First-principles data

compound, symmetry, system, method, remark, result
H-doped Σ7 (111) twist grain boundary in fcc Cu, -, number of solute atoms per unit GB area = 0.86 nm⁻², RPBE, the same calculation in r2SCAN missed its lab check, "E_seg at the most stable site (reference: most stable site in bulk Cu, negative = bound) -0.11 eV"
a-Al2O3 on a-SiO2, -, O atom (bonded to 3 Al at 1.78 to 1.80 Å; 2.3 Å from the defect's centre; 2.8 Å into the amorphous Al2O3 from the interface) at an O vacancy (charge +1; spin moment 1 μB; 2.6 Å into the amorphous Al2O3 from the interface) in a stack, PBEsol ΔSCF on HSE06 geometries, atoms' shifts narrowly missed their lab check; one small model of the interface; not converged with the cell's size, "initial-state component of the O 1s binding-energy shift, referenced to the average peak position inside the pristine a-Al2O3 1.37 eV"
Ti2AlC, P63/mmc, Sb migration by the interstitial mechanism, r²SCAN, -, local magnetic moment on Sb in the transition state 0 μB; V_rel (saddle point) 17.9 Å^3; shortest Sb-Al interatomic distance at the saddle point 2.55 Å; shortest Sb-Ti interatomic distance at the saddle point 2.80 Å
4H-SiC, P63mc, "Mg on Si's site next to Ti on Si's site, in its lowest form at each charge", DD-r²SCAN, not checked against measurements, "relaxation volume for q = -1, EF at the VBM 13.0 Å^3; relaxation volume ΔV_rel of the -1 charge state, Fermi energy at the conduction band edge 12.5 Å^3; dE_f/dε_∥ ((001) biaxial strain, tension positive, charge state -1, EF = E_VBM) -315 meV/%; minimum ∂E_form/∂ε over orientations, uniaxial tension along [100] with lateral relaxation, charge state -1, Fermi level at Ev -173 meV/%; max. dE_f/dε over orientations (uniaxial stress ∥ [100], tensile ε > 0, q = -1, EF = E_VBM) -89 meV/%"